Simulation summary

r2SCAN gives Ta3B (Pmmm, #47) an E_hull (compound itself excluded from the hull) of 26 meV per atom, an atomisation energy per atom of 7.96 eV atom⁻¹ and a total density of states (TDOS) at E_F of 0.66 per eV per atom.